Calculations on monoclinic PbY₂Si₂Se₈ in Cc with r2SCAN, of the electrons alone, at long wavelengths yield an optical birefringence of 0.078 and an index of refraction of 2.720.